First-principles data

According to B2GP-PLYP-D3(BJ)//ωB97X-D3(BJ), gaseous Si(SiH3)Cl2 (name: dichloro(silyl)silicon) has an ionization energy (adiabatic) of 7.22 eV.
At the ωB97M-V//ωB97X-D3(BJ) level, gaseous SbMe(NHMe) (name: methyl(methylamido)antimony) (remark: not checked against measurements) shows an ionization energy (adiabatic) of 6.57 eV.
At the B2GP-PLYP-D3(BJ)//ωB97X-D3(BJ) level, gaseous CH2SH (name: sulfanylmethyl radical) shows an ionization energy (adiabatic) of 7.52 eV and an electron affinity (adiabatic) of 0.47 eV.
At the B2GP-PLYP-D3(BJ)//ωB97X-D3(BJ) level, gaseous CFI2 (name: fluorodiiodomethyl radical) shows an ionization energy (adiabatic) of 7.60 eV.
At the PBE0-D3(BJ)//ωB97X-D3(BJ) level, gaseous BH2 (name: boron dihydride) shows an ionization energy (adiabatic) of 8.43 eV.
At the r2SCAN-D4//ωB97X-D3(BJ) level, gaseous BMe2 (name: dimethylboron) shows an ionization energy (adiabatic) of 6.11 eV.
According to B2GP-PLYP-D3(BJ)//ωB97X-D3(BJ), gaseous Pt(CO) (name: carbonylplatinum) (remark: this method's mean absolute error is over its lab check's limit) has an ionization energy (adiabatic) of 9.35 eV.
At the CCSD(T)//ωB97X-D3(BJ) level, gaseous NHF2 (name: difluoroamine) (remark: not checked against measurements) shows an ionization energy (adiabatic) of 11.26 eV, an EA (adiabatic, anion made up of loosely associated fragments) of 1.88 eV and a VDE of the anion (dissociated into weakly bound fragments) of 4.39 eV.